DFT results

Formula; Case; Theory; Remark; Result
Zr substituting for Ta in amorphous Ta40W35Si25; averaged over sites; r2SCAN; "not checked against measurements; a learned potential made the glass; only 2 sites gave a value; sites were chosen for an easy hop of the host's atom"; "binding energy to a neighbouring Ta vacancy (positive if they attract) 0.45 eV; barrier to hop into a neighbouring Ta vacancy 0.55 eV; activation energy of the vacancy hop relative to Ta's own (barrier difference less binding) -0.85 eV"
Au substituting for Ta in amorphous Ta40W35Si25; averaged over sites; r2SCAN; "not checked against measurements; a learned potential made the glass; only 1 site gave a value; sites were chosen for an easy hop of the host's atom"; "binding energy to a neighbouring Ta vacancy (positive if they attract) 0.20 eV; barrier to hop into a neighbouring Ta vacancy 0.49 eV; activation energy of the vacancy hop relative to Ta's own (barrier difference less binding) -0.19 eV"
Sb substituting for Ta in amorphous Ta75Si25; averaged over sites; RPBE on r2SCAN geometries; "not checked against measurements; a learned potential made the glass; only 2 sites gave a value; sites were chosen for an easy hop of the host's atom"; binding energy to a neighbouring Ta vacancy (positive if they attract) 0.33 eV
In substituting for Ta in amorphous Ta39Al14N47; averaged over sites; RPBE on r2SCAN geometries; "not checked against measurements; a learned potential made the glass; some hops don't start from their lowest state; sites were chosen for an easy hop of the host's atom"; "binding energy to a neighbouring Ta vacancy (positive if they attract) -0.07 eV; barrier to hop into a neighbouring Ta vacancy 0.21 eV; activation energy of the vacancy hop relative to Ta's own (barrier difference less binding) -1.41 eV"